Simulation summary

- trigonal disodium hexafluorozirconate (P-31m, trigonal), neutral Zr antisite on the Na site (Zr(Na)), 27-atom cell, chemical potentials of the pure elements: r²SCAN E_f 4.62 eV
- MgSn5Te6 (C2/m): r²SCAN formation energy -0.37 eV per atom
- TaNbCN (P3m1), neutral Nb vacancy (site 3 of 3), 48-atom cell, from the pure elements: HSE06 (remark: doubtful: it includes the strain energy of another functional's geometry) E_f 4.25 eV
- orthorhombic Sr2Ag4ZnSn3 (C222, orthorhombic), Ba substitutional on Sr (Ba(Sr)), on 1 of 6 sublattice sites: r²SCAN ΔE_sub -0.14 eV
- cubic ScZrIrAg (F-43m, cubic), neutral vacant Ag site (Va(Ag)), 32-atom host supercell: MS-PBEl electronic DOS in a window of about ±0.4 eV centered on the Fermi energy 0.717 states/eV per atom
- K2NiF4-type potassium tetrafluorocobaltate(II), (001) facet, 19.6 Å thin film: GGA-PBEsol electronic DOS in a window of about ±0.2 eV centered on the Fermi energy 0.698 states/eV per atom, spin polarisation in the vicinity of the Fermi level -99.97 %, largest atomic spin magnetic moment 2.615 Bohr magnetons
- triclinic LiCdInTe2Se (P1, triclinic): r²SCAN+D4 mean atomic volume 31.0 Å^3/atom
- orthorhombic InGa2N2As (Imm2, orthorhombic), neutral vacant Ga site (Va(Ga)) (next to 2 N), 30-atom cell, chemical potentials of the pure elements: LDA (remark: doubtful: it includes the strain energy of another functional's geometry) E_f 0.52 eV
- Y5ScN6 (C2/m), Si substituting for N (site 2 of 2), 1 in 24: r²SCAN net spin magnetisation per cell 1 Bohr magnetons, largest atomic spin magnetic moment 0.338 Bohr magnetons
- monoclinic YAg5Al7 (C2, monoclinic): HSE06 electronic DOS in a window of about ±0.4 eV centered on the Fermi energy 0.219 states/eV per atom
- orthorhombic TiNi2Cu (Pmmn, orthorhombic): MACE-MPA-0 (machine-learned potential) mean atomic volume 12.2 Å^3/atom
- rhombohedral NiRhF6(10-10) surface (R-3, rhombohedral), 4.3 Å thin film: GGA-PBEsol E_surf 0.69 J/m2
- MoCo2Cu (I4/mmm): HSE06 electronic DOS in a window of about ±0.4 eV centered on the Fermi energy 0.417 states/eV per atom, Hill shear modulus 106.4 GPa, VRH-averaged elastic modulus E 281.1 GPa, VRH Poisson's ratio 0.321, polycrystalline longitudinal elastic wave velocity v_l 6.348 km s⁻¹, v_t (polycrystal) 3.258 km s⁻¹
- monoclinic Pd3AgTe(010) surface (P21/m, monoclinic), 9.4 Å thin film: GGA-PBEsol electronic DOS in a window of about ±0.2 eV centered on the Fermi energy 0.434 states/eV per atom
- Sn2Te5 (C2/m), (100) surface, 17.5 Å film: HISS calculated direct band gap 1.448 eV
- tetragonal BaRuP(100) surface (P4/nmm, tetragonal), 6.0 Å thin film: HSEsol+SOC electronic DOS in a window of about ±0.2 eV centered on the Fermi energy 0.487 states/eV per atom
- tetragonal PdNi2Al3(101) surface (P4/mmm, tetragonal), 8.3 Å thin film: r²SCAN calculated band gap 0.00 eV
- Ta4PtNi, (101) film, about 8 Å thick: BEEF-vdW electronic DOS in a window of about ±0.2 eV centered on the Fermi energy 0.964 states/eV per atom
- tetragonal FeCoPd2 (I4/mmm, tetragonal), neutral vacant Fe site (Va(Fe)), 32-atom cell, chemical potentials of the pure elements: GGA-PBEsol E_f 1.68 eV
- orthorhombic lithium metasilicate (Cmc21, orthorhombic), neutral vacant O site (Va(O)) (4-fold site), 36-atom cell, chemical potentials of the pure elements: LAK (remark: doubtful: it includes the strain energy of another functional's geometry) E_f 6.27 eV
- CdGa2HfO6 (P-3m1), (11-20) surface, 5.1 Å film: GGA-PBEsol EA 3.82 eV
- trigonal ordered Zr0.5Ti0.5N (P-3m1, trigonal), neutral vacant N site (Va(N)) (next to 3 Ti and 3 Zr), 32-atom cell, chemical potentials of the pure elements: MACE-MPA-0 (machine-learned potential) E_f 2.80 eV
- HfZn2Ga2 (Cmcm), (110) surface, 7.6 Å film: HSE06 calculated band gap 0.00 eV
- TiRuAl5 (P4/mmm): MS-PBEl electronic DOS in a window of about ±0.4 eV centered on the Fermi energy 0.414 states/eV per atom
- WC-type zirconium monotelluride, Sr substitutional on Zr (Sr(Zr)), on 1 of 18 sublattice sites: PET-OMAD-S (machine-learned potential) ΔE_sub 0.09 eV
- rhombohedral Ba2PtCu(11-20) surface (R3m, rhombohedral), 6.7 Å thin film: r²SCAN E_surf 0.55 J/m2
- monoclinic CdHg6Te7 (Cm, monoclinic), I substitutional on Te (I(Te)) (site 2 of 7), on 1 of 21 sublattice sites: r²SCAN (remark: doubtful) ΔE_sub -0.04 eV
- stannite Cu2ZnSiTe4 (I-42m), Ge substituting for Zn, 1 in 4: r²SCAN calculated electronic gap between occupied and empty levels 0.000 eV
- YScCu2O4 (P-3m1), Ni substituting for Cu, 1 in 8: HSE06 (remark: doubtful: it includes the strain energy of another functional's geometry) ΔE_sub -0.13 eV
- monoclinic TiSnPtS4Se2 (Cm, monoclinic): LDA (remark: doubtful) conduction-band effective mass 1.21 m₀
- hexagonal Ba4SrIn6 (P-6m2, hexagonal), neutral N interstitial (N(i)), 33-atom host supercell: HSE06 electronic DOS in a window of about ±0.4 eV centered on the Fermi energy 0.538 states/eV per atom
- rhombohedral Zr2W2C3 (R-3m, rhombohedral): r²SCAN mean atomic volume 12.7 Å^3/atom